Calculated properties

## Sc<sub>4</sub>SiSb in #15
DFT (r2SCAN) results
magnetic polarization J: 0.23 T
spin polarization ratio at the Fermi level: -5 %

## LaNi<sub>4</sub>Au in #216
DFT (r2SCAN) results
magnetic polarization J: 0.20 T
spin polarization ratio at the Fermi level: -72 %